First-principles data

compound, symmetry, case, method, remark, surface energy γ [J m⁻²]
Cd2Si2AsP3(101) surface, C2, -, r2SCAN+rVV10, -, 0.92
GaAg2Te3(11-1) surface, Cc, -, r2SCAN+rVV10, -, 0.41
Fe2Co5Sn, Pbam, (041) surface, DFT (r2SCAN), -, 1.65
Nb2SiC(20-21) surface, P63/mmc, -, DFT (r2SCAN), -, 2.16
SnZn2GeAs4(101) surface, I-4, -, r2SCAN+rVV10, -, 0.83
Ir2CuO6(10-10) surface, P321, -, DFT (r2SCAN), -, 1.45
Cu8Mg4Ge4PTe15, Cm, (20-1) surface, DFT (r2SCAN), -, 0.40
SnCu2Lu2(211) surface, P4/mbm, -, DFT (r2SCAN), -, 1.31
Föppl-structure Li2O2(20-21) surface, -, -, DFT (r2SCAN), -, 0.81
Zn6Pt4La(11-21) surface, P-6m2, -, DFT (r2SCAN), -, 1.29
Ir5Mg2SiB2(110) surface, P4/mbm, -, DFT (r2SCAN), -, 2.00
V5GeSi2(001) surface, Fmmm, -, DFT (r2SCAN), -, 2.42
Ga16Ag15NaSe24S8(1-10) surface, P1, -, DFT (r2SCAN), -, 0.42
In2MgS4(310) surface, Fd-3m, -, DFT (r2SCAN), -, 0.58
Al5Ti3(104) surface, P4/mmm, -, DFT (r2SCAN), -, 1.46
HgAg2Ca6(101) surface, Immm, -, DFT (r2SCAN), -, 0.56
ordered Hg0.5Cd0.5S(01-12) surface, P3m1, -, r2SCAN+rVV10, -, 0.56
Bi8Ga15VP8(10-1) surface, C2, -, r2SCAN+rVV10, -, 0.83
M-type TaHoO4(010) surface, -, -, DFT (r2SCAN), -, 0.83
CsGeTaS5(-111) surface, P-1, -, r2SCAN+rVV10, -, 0.27
HgAg4Si2S7(001) surface, Cc, -, DFT (r2SCAN), -, 0.32
Ta2N(10-11) surface, P-31m, -, r2SCAN+rVV10, -, 3.30
Pb4TiO10, P-1, (-112) surface, DFT (r2SCAN), perhaps lowered by a distortion, 0.85
cubic perovskite CaCsF3(310) surface, -, -, DFT (r2SCAN), -, 0.56